Computed values

[r²SCAN] Zr6TiBi2 in P-62m, (11-20) surface, ending in 2 Zr over TiBi2 and, on the other side, ending in Zr over 2 Zr: averaged surface energy E_surf = 1.35 J m-2, azimuthally averaged mean surface stress (tensile > 0) = 0.4 N/m
[r²SCAN] Ta2Si in Pnma, (100) surface, ending in Ta over Ta and, on the other side, ending in Ta over 2 Si: averaged surface energy E_surf = 3.11 J m-2, azimuthally averaged mean surface stress (tensile > 0) = 2.4 N/m
[r²SCAN] SrMgAu2Ga2 in P-3m1, (0001) surface, ending in Ga over Au and, on the other side, ending in Sr over Ga: averaged surface energy E_surf = 0.96 J m-2, azimuthally averaged mean surface stress (tensile > 0) = 0.1 N/m
[r²SCAN] Fe3Ni2Pd in Cmmm, (010) surface, ending in FeNi over FeNi and, on the other side, ending in FePd over FeNi: averaged surface energy E_surf = 2.21 J m-2, azimuthally averaged mean surface stress (tensile > 0) = 1.7 N/m